Calculated properties

Formula & Method & Electron effective mass [electron masses] \\
\hline
cubic TaScPb2O6 & optB88-vdW & 0.28 \\